Calculations on carbon tetrafluoride (I4̄2m, tetragonal) with r2SCAN+rVV10 yield a formation energy of -2.04 eV per atom.